Simulation summary

* NdNi2Sb2 [P4/nmm, tetragonal]: r²SCAN unscreened plasma energy of free electrons 3.87 eV, least unscreened plasma energy over polarisations 3.41 eV, lowest plasmon 15.34 eV, sunlight absorbed by an opaque piece 45 %, daylight through a 10 nm film 27 %, width of hyperbolic range 0.00 eV
* Y4RuGe8 [Pmm2, orthorhombic]: r²SCAN interband ε2 (0.5 eV) 78, interband ε2 (0.75 eV) 53, interband ε2 (1 eV) 36, interband ε2 (1.25 eV) 23, interband ε2 (1.5 eV) 17, interband ε2 (2 eV) 14